Calculated properties

Q: What does HISS give for a Ge_2Si≡Ge• centre near the interface of SiO2 on relaxed Si0.25Ge0.75(001) (0.5 Å into the Si0.25Ge0.75 from interface 2, total charge 0, reaction: Ge• + HF → Ge-F + H) (remark: one path at one site in one model; not checked against measurements)?
A: The energy change from the isolated neutral dangling bond and gaseous HF to the initial state is -0.18 eV, the formation energy of the final state from the neutral dangling bond and gas-phase HF is 1.26 eV and the ΔE(∞), reactants and products each at infinite separation is 1.22 eV.

Q: What does LC-ωPBE give for Si_2O≡Si dangling bond near the Si(001)/HfSiO4 interface (0.7 Å into the Si from interface 1, the upper (001) face of Si against HfSiO4, total charge 0, reaction: Si• + HF → Si-F + H) (remark: one path at one site in one model; the released atom ends up bonded, not free; not checked against measurements)?
A: The energy change from the isolated neutral dangling bond and gaseous HF to the initial state is -0.16 eV, the TS energy referenced to the separated reactants, neutral dangling bond and gas-phase HF is 1.22 eV and the formation energy of the final state from the neutral dangling bond and gas-phase HF is -1.04 eV.